{"formula": "Bi2Se2IBr", "sg": "Pm, monoclinic", "xc": "HSE06+D3", "computed minimum direct band gap [eV]": 2.229}
{"formula": "In4Al3N2Sb5", "sg": "R3m", "xc": "HSE06", "mean atomic volume [Å³/atom]": 26}
{"formula": "SrIrRh", "sg": "Imma, orthorhombic", "xc": "PBEsol", "lowest zone-center optical phonon frequency (negative if imaginary) [cm-1]": 50.66}
{"formula": "SrNiSi", "sg": "P4/nmm, tetragonal", "xc": "PBEsol", "lowest zone-center optical phonon frequency (negative if imaginary) [cm-1]": 85.86}
{"formula": "Y2C electride", "case": "shear strain of +1.5% between the [11-20] and [1-100] directions", "xc": "PBEsol", "N(E) within ~0.2 eV of EF [states/eV per atom]": 0.928, "Fermi-surface average of vF [10⁵ m/s]": 2.294, "E(ε) − E(0) [meV per atom]": 0.684, "shear stress σs [GPa]": 0.685}
{"formula": "MgCdZnSeS2", "sg": "C2, monoclinic", "xc": "r2SCAN", "formation energy from the elements [eV atom⁻¹]": -1.1}
{"formula": "CdPb2Sn2Te5", "sg": "Imm2, orthorhombic", "xc": "r2SCAN", "mean atomic volume [Å³/atom]": 33}
{"formula": "LuScS2O6ClF", "sg": "Pm, monoclinic", "xc": "r2SCAN", "average electronic part of the relative permittivity": 2.988, "directionally averaged long-wavelength refractive index": 1.729}
{"formula": "NbSiC", "sg": "P4/nmm, tetragonal", "xc": "PBEsol", "formation energy from the elements [eV atom⁻¹]": -0.2}
{"formula": "Ca3Pb6BiSb2", "sg": "C2/m", "xc": "HSE06", "computed energy gap [eV]": 0.0}
{"formula": "SrTeSO6", "sg": "R3, rhombohedral", "xc": "r2SCAN+D3(BJ)", "mean atomic volume [Å³/atom]": 21}
{"formula": "PdNi2Ge4", "sg": "R-3m, rhombohedral", "xc": "GAM", "mean atomic volume [Å³/atom]": 16}